1. amorphous TiSi2O6, one Cl2 molecule, at one cell's bottleneck, in a ring of 7 Si and 7 O atoms, centred 1.69 Å from the nearest atom of the undisturbed glass, closest contact Cl to O 2.75 Å: PBE0-D3(BJ) on r2SCAN+rVV10 geometries (remark: not checked against measurements; a learned potential made the glass; for the intact gas, which may also react with the glass) gas permeation barrier, taken as the maximum insertion energy along the easiest path through the glass with respect to the free gas 1.76 eV, diffusion barrier (highest point on the lowest-barrier path through the glass, relative to the lowest-energy site) 2.41 eV